Simulation summary

HSE run on monoclinic HfO₂ (space group P2₁/c), defect pair of barium substituting for hafnium and niobium substituting for hafnium (BaHf–NbHf), minimum-energy configuration at every charge state (remark: the supercell may bias an open shell's anisotropy; not checked against measurements) finished: formation energy shift per percent of tensile biaxial (001) strain, q = -2, at EF = EV = -421 meV/%, linear coefficient of E_f(ε) for uniaxial stress in the [100] direction, ε > 0 in tension, charge state -2, εF at the VBM = -189 meV/%
HSE run on rutile SnO2 (space group P42/mnm), Ir on Sn's site, in its lowest form at each charge (remark: the supercell may bias an open shell's anisotropy; not checked against measurements) finished: formation energy shift per percent of tensile biaxial (001) strain, q = +2, at EF = EV = 126 meV/%, linear coefficient of E_f(ε) for uniaxial stress in the [100] direction, ε > 0 in tension, charge state +2, εF at the VBM = 26 meV/%
HSE run on cubic CaF₂, defect pair of sodium substituting for calcium and sodium substituting for calcium (NaCa–NaCa), minimum-energy configuration at every charge state (remark: the spin is unsure; the supercell may bias an open shell's anisotropy; not checked against measurements) finished: lowest (most negative or least positive) strain derivative of the formation energy among defect orientations, (001) biaxial tension, q = 0 = -109 meV/%, (dE_f/dε_∥)_max over orientations, (001) biaxial strain, tension positive, q = 0 = -9 meV/%, rate of change of the formation energy with uniaxial-stress tensile strain along [110], q = 0, lowest value over orientations = -41 meV/%, strain sensitivity of the defect formation energy under [110] uniaxial tensile stress, signed maximum over orientations (q = 0) = -2 meV/%
DD-r2SCAN run on beta-Ga2O3 (space group C2/m), Fe on Ga's site next to Mg on Ga's site, in its lowest form at each charge (remark: the supercell may bias an open shell's anisotropy; not checked against measurements) finished: formation energy shift per percent of tensile biaxial (001) strain, q = +1, at EF = EV = 21 meV/%, linear coefficient of E_f(ε) for uniaxial stress in the [100] direction, ε > 0 in tension, charge state +1, εF at the VBM = 15 meV/%
HSE run on C-type Y₂O₃, cobalt substituting for yttrium (CoY), minimum-energy configuration at every charge state (remark: the supercell may bias an open shell's anisotropy; not checked against measurements) finished: formation energy shift per percent of tensile biaxial (001) strain, q = -1, at EF = EV = 52 meV/%, rate of change of the formation energy with uniaxial-stress tensile strain along [110], q = -1, Fermi energy at the valence band edge, lowest value over orientations = 5 meV/%, strain coefficient of the formation energy (tension positive) for uniaxial loading along [110] with free lateral relaxation, most positive over orientations, charge -1, Fermi level at EV = 36 meV/%
DD-r2SCAN run on θ-Al₂O₃, defect pair of hafnium substituting for aluminum and hafnium substituting for aluminum (HfAl–HfAl), minimum-energy configuration at every charge state (remark: the supercell may bias an open shell's anisotropy; not checked against measurements) finished: formation energy shift per percent of tensile biaxial (001) strain, q = +1, at EF = EV = -403 meV/%, linear coefficient of E_f(ε) for uniaxial stress in the [100] direction, ε > 0 in tension, charge state +1, εF at the VBM = -105 meV/%
DD-r2SCAN run on ordered Hf₀.₅Zr₀.₅O₂ (space group Pc), defect pair of tungsten substituting for hafnium and yttrium substituting for zirconium (WHf–YZr), chemically ordered alloy, most stable configuration at every charge state (remark: the supercell may bias an open shell's anisotropy; not checked against measurements) finished: formation energy sensitivity to equibiaxial tensile strain in the (001) plane for the defect with charge 0, ∂E_form/∂ε = -35 meV/%, strain coefficient of the formation energy for uniaxial stress along [100], tension positive, charge state q = 0 = -2 meV/%
r²SCAN run on α-quartz SiO₂, defect pair of an oxygen-site vacancy and a silicon-site vacancy (VO–VSi), minimum-energy configuration at every charge state (remark: the supercell may bias an open shell's anisotropy; depends on the cell's size; not checked against measurements) finished: formation energy shift per percent of tensile biaxial (001) strain, q = -1, at EF = EV = -72 meV/%, rate of change of the formation energy with uniaxial-stress tensile strain along [100], q = -1, Fermi energy at the valence band edge, lowest value over orientations = -80 meV/%, strain coefficient of the formation energy (tension positive) for uniaxial loading along [100] with free lateral relaxation, most positive over orientations, charge -1, Fermi level at EV = 42 meV/%
DD-r2SCAN run on zircon-type ZrSiO₄, defect pair of phosphorus substituting for silicon and an oxygen-site vacancy (PSi–VO), minimum-energy configuration at every charge state (remark: the supercell may bias an open shell's anisotropy; not checked against measurements) finished: formation energy sensitivity to equibiaxial tensile strain in the (001) plane for the defect with charge 0, ∂E_form/∂ε = 20 meV/%, rate of change of the formation energy with uniaxial-stress tensile strain along [100], q = 0, lowest value over orientations = 1 meV/%, strain sensitivity of the defect formation energy under [100] uniaxial tensile stress, signed maximum over orientations (q = 0) = 18 meV/%
DD-r2SCAN run on rhombohedral LaAlO₃, defect pair of fluorine substituting for oxygen and nitrogen substituting for oxygen (FO–NO), minimum-energy configuration at every charge state (remark: rough, as the host's stress is far from linear; the supercell may bias an open shell's anisotropy; not checked against measurements) finished: formation energy shift per percent of tensile biaxial (001) strain, q = +1, at EF = EV = -74 meV/%, rate of change of the formation energy with uniaxial-stress tensile strain along [100], q = +1, Fermi energy at the valence band edge, lowest value over orientations = -50 meV/%, strain coefficient of the formation energy (tension positive) for uniaxial loading along [100] with free lateral relaxation, most positive over orientations, charge +1, Fermi level at EV = 6 meV/%
r²SCAN run on hexagonal La₂O₃, defect pair of strontium substituting for lanthanum and an oxygen-site vacancy (SrLa–VO), minimum-energy configuration at every charge state (remark: the supercell may bias an open shell's anisotropy; not checked against measurements) finished: formation energy sensitivity to equibiaxial tensile strain in the (001) plane for the defect with charge 0, ∂E_form/∂ε = -92 meV/%, rate of change of the formation energy with uniaxial-stress tensile strain along [100], q = 0, lowest value over orientations = -26 meV/%, strain sensitivity of the defect formation energy under [100] uniaxial tensile stress, signed maximum over orientations (q = 0) = -14 meV/%
HSE run on cuprite Cu₂O, defect pair of chlorine substituting for oxygen and nitrogen substituting for oxygen (ClO–NO), minimum-energy configuration at every charge state (remark: the supercell may bias an open shell's anisotropy; not checked against measurements) finished: minimum dE_f/dε over defect orientations for biaxial tensile strain in the (001) plane, q = +1, EF at the VBM = -49 meV/%, upper bound over defect orientations of the formation energy change per unit tensile biaxial strain in the (001) plane, charge +1, Fermi level at VBM = -5 meV/%, rate of change of the formation energy with uniaxial-stress tensile strain along [110], q = +1, Fermi energy at the valence band edge, lowest value over orientations = -29 meV/%, strain coefficient of the formation energy (tension positive) for uniaxial loading along [110] with free lateral relaxation, most positive over orientations, charge +1, Fermi level at EV = 4 meV/%
DD-r2SCAN run on beta-Si₃N₄, defect pair of carbon substituting for silicon and titanium substituting for silicon (CSi–TiSi), minimum-energy configuration at every charge state (remark: the supercell may bias an open shell's anisotropy; not checked against measurements) finished: formation energy shift per percent of tensile biaxial (001) strain, q = -1, at EF = EV = -179 meV/%, rate of change of the formation energy with uniaxial-stress tensile strain along [100], q = -1, Fermi energy at the valence band edge, lowest value over orientations = -190 meV/%, strain coefficient of the formation energy (tension positive) for uniaxial loading along [100] with free lateral relaxation, most positive over orientations, charge -1, Fermi level at EV = 49 meV/%
HSE run on sinoite (Si₂N₂O), vanadium substituting for silicon, minimum-energy configuration at every charge state (remark: the supercell may bias an open shell's anisotropy; not checked against measurements) finished: formation energy sensitivity to equibiaxial tensile strain in the (001) plane for the defect with charge 0, ∂E_form/∂ε = -119 meV/%, strain coefficient of the formation energy for uniaxial stress along [100], tension positive, charge state q = 0 = -68 meV/%
HSE run on MgO (space group Fm3̄m), defect pair of gallium substituting for magnesium and scandium substituting for magnesium (GaMg–ScMg), minimum-energy configuration at every charge state (remark: the supercell may bias an open shell's anisotropy; not checked against measurements) finished: minimum dE_f/dε over defect orientations for biaxial tensile strain in the (001) plane, q = -1, EF at the VBM = -287 meV/%, upper bound over defect orientations of the formation energy change per unit tensile biaxial strain in the (001) plane, charge -1, Fermi level at VBM = -247 meV/%, rate of change of the formation energy with uniaxial-stress tensile strain along [110], q = -1, Fermi energy at the valence band edge, lowest value over orientations = -159 meV/%, strain coefficient of the formation energy (tension positive) for uniaxial loading along [110] with free lateral relaxation, most positive over orientations, charge -1, Fermi level at EV = -77 meV/%
r²SCAN run on bixbyite In2O3 (space group Ia-3), Mg on In's site next to a vacancy of In, in its lowest form at each charge (remark: the pair may not be bound; the supercell may bias an open shell's anisotropy; not checked against measurements) finished: minimum dE_f/dε over defect orientations for biaxial tensile strain in the (001) plane, q = -3, EF at the VBM = -59 meV/%, upper bound over defect orientations of the formation energy change per unit tensile biaxial strain in the (001) plane, charge -3, Fermi level at VBM = -15 meV/%, rate of change of the formation energy with uniaxial-stress tensile strain along [110], q = -3, Fermi energy at the valence band edge, lowest value over orientations = -42 meV/%, strain coefficient of the formation energy (tension positive) for uniaxial loading along [110] with free lateral relaxation, most positive over orientations, charge -3, Fermi level at EV = 16 meV/%
r²SCAN run on monoclinic ZrO2 (space group P21/c), Cl on O's site next to La on Zr's site, in its lowest form at each charge (remark: the supercell may bias an open shell's anisotropy; unreliable, as a carrier is only weakly bound; not checked against measurements) finished: formation energy shift per percent of tensile biaxial (001) strain, q = -1, at EF = EV = -475 meV/%, linear coefficient of E_f(ε) for uniaxial stress in the [100] direction, ε > 0 in tension, charge state -1, εF at the VBM = -110 meV/%